First-principles data

We ran DFT (PBEsol) on Mg2Zn3O5 (space group R3m) (at 3 GPa) and found that its conduction-band effective mass is 0.22 m_0.
When CaH2GeO4 (space group I-42d, #122) is calculated with r2SCAN meta-GGA (remark: doubtful: two programs disagree under PBEsol), the distance from germanium to the closest atom in its first coordination shell is 1.762 Å and the largest Ge–ligand distance in the first coordination shell is 1.762 Å.
When NaLaMoO5 (space group P4/nmm, #129) is calculated with DFT (PBEsol), the lowest q = 0 optical phonon frequency ν_opt (minus sign if imaginary) is -73.83 cm⁻¹, the mean high-frequency relative permittivity is 3.633, the static refractive index n(0) averaged over directions is 1.906 and the extraordinary minus ordinary refractive index is -0.144.
We ran rev-vdW-DF2 on GePbCSn (space group R3m) and found that its mean atomic volume is 24.2 Å3/atom.
We ran PET-OMAD-S (machine-learned potential) on Co4GeSi3 (space group R3) and found that its lowest q = 0 optical phonon frequency ν_opt (minus sign if imaginary) is 171.5 cm⁻¹.
When ZnSiO3 (space group Ibam, #72) (under uniaxial strain of +2.4% in the [001] direction, other dimensions fixed) is calculated with DFT (PBE) (remark: doubtful), the strain energy is 7.010 meV per atom.
When ZrSiO4 (space group F-43m, #216) is calculated with DFT (PBE), the calculated lowest direct bandgap is 4.917 eV.
We ran DFT (PBEsol) on ordered W0.2Mo0.8C (space group Amm2, #38) (-0.8% isotropic strain within the (001) plane) and found that its calculated E_gap is 0.00 eV.